* titanium niobium boride (TiNb₂B₆) [P6/mmm]: DFT (r2SCAN) reflectivity at 450 nm 43 %, reflectivity at 550 nm 59 %, reflectivity at 633 nm 65 %, reflectivity at 650 nm 65 %
* hafnium vanadium indium carbide (HfVInC) [P6₃mc]: DFT (r2SCAN) (ρλ)_max (worst transport axis) 98.4 ×10⁻¹⁶ Ω m²
* Mn₂GeSe₄ [I4̄2m]: r²SCAN+rVV10 magnetic moment 0.00 Bohr magnetons per atom
* SrPdPtIn intermetallic [R3m]: DFT (r2SCAN) (ρλ)_max (worst transport axis) 30.8 ×10⁻¹⁶ Ω m²
* rhombohedral CrI₃: r²SCAN+U+rVV10 band-gap shift per unit pressure -64.6 meV/GPa, calculated derivative of the band gap with respect to ln V 1.05 eV, calculated aV (lowest direct gap) 0.25 eV, logarithmic derivative of the magnetic moment with respect to volume 0.19, B 16.3 GPa
* C₃₂H₃₀N₄O₄ [P1̄]: hybrid DFT (HSE06) calculated direct gap Eg^dir 4.73 eV, calculated electronic band gap Eg with SOC included 4.71 eV
* V2GeN [R-3m]: DFT (r2SCAN) magnetic moment 0.00 Bohr magnetons per atom
* Ca2MnGa3 [P63/mmc]: r²SCAN + spin-orbit coupling MAE/V 0.11 MJ/m³, magnetocrystalline energy 0.083 meV per magnetic atom
* Th2CoNiSi4 [Amm2]: DFT (r2SCAN) average Bader volume of Th 21.1 Å³, average Bader volume of Co 14.1 Å³, average Bader volume of Ni 14.2 Å³, average Bader volume of Si 16.8 Å³
* francium copper chloride (Fr₃Cu₂Cl₆) [I4/mmm]: r²SCAN+rVV10 electronic density of states N(EF) with SO coupling 0.13 per eV per atom
* lithium chromium oxide (Li₄CrO₄) [Cmcm]: r²SCAN+U CBM effective mass 3.70 mₑ
* LiAt [P6₃mc]: r²SCAN+rVV10 DOS effective mass md* of the conduction band 0.26 mₑ, effective density of states at the conduction band edge at 300 K 3.3e+18 per cm³, E_CB2 − E_CB1 1.45 eV, valence-band hole effective mass 1.8 mₑ, effective hole mass for density of states calculations 3.0 mₑ, effective density of states in the valence band at 300 K 1.3e+20 per cm³
* rubidium platinum oxide (Rb₃PtO₂) [Pnnm]: r²SCAN+rVV10 size of the spin moment per platinum atom with spin-orbit interaction included 0.32 Bohr magnetons, size of the spin moment per oxygen atom with spin-orbit interaction included 0.17 Bohr magnetons
* VCr₂Mn intermetallic [F4̄3m]: DFT (r2SCAN) ħω_p 2.49 eV, Fermi velocity vF (rms) 4.19 ×10⁵ m/s, ρλ 35.8 ×10⁻¹⁶ Ω m², degree of transport spin polarisation 70 %
* Li₂Nb₂OsIrGa₂ [P4̄m2]: DFT (r2SCAN) calculated band gap 0.00 eV
* AgGe2O2(AsO4) [C2/c]: DFT (r2SCAN) bulk modulus B0 66 GPa
* barium nickel rhodium antimonide (BaNiRhSb₂) [I4̄m2]: DFT (r2SCAN) volume-specific absorption cross-section σ_abs/V of a small sphere in H₂O (400–700 nm) 25 μm²/μm³, volume-specific absorption cross-section σ_abs/V of a small sphere in H₂O (700–1350 nm) 8.8 μm²/μm³
* AgCu₂GeS₄ [I4̄2m]: DFT (r2SCAN) width of the photon-energy range with hyperbolic dispersion 0.00 eV, absorptive part ε2 of the interband dielectric function averaged from 800 to 2500 nm 4.7
* La₂H₄S [R3̄m]: DFT (r2SCAN) modulus of the sulfur nuclear quadrupole coupling e²Qq/h 0.332 MHz, highest nuclear quadrupole resonance frequency of sulfur 0.166 MHz
* TaPt₃ intermetallic [P6₃/mmc]: DFT (r2SCAN) absorptive part ε2 of the interband dielectric function averaged from 800 to 2500 nm 26
* LiCa₂Rh₃ intermetallic [R3̄m]: DFT (r2SCAN) (ρλ)_max (worst transport axis) 95.8 ×10⁻¹⁶ Ω m², degree of transport spin polarisation 4 %
* TaRhGe [Pnma]: DFT (r2SCAN) reflectivity at 450 nm 49 %, reflectivity at 550 nm 54 %, reflectivity at 633 nm 54 %, reflectivity at 650 nm 55 %
* cesium cadmium gold selenide (CsCdAuSe₂) [Cmme]: r²SCAN+rVV10 average Bader charge of Cs 0.81 e, average Bader charge of Cd 0.77 e, average Bader charge of Au -0.10 e, average Bader charge of Se -0.74 e
* strontium samarium copper sulfide (SrSmCuS₃) [Pnma]: DFT (r2SCAN) electron mass parallel to the b-axis 0.37 mₑ, electron effective mass along [001] 1.0 mₑ, electron effective mass along [100] 1.0 mₑ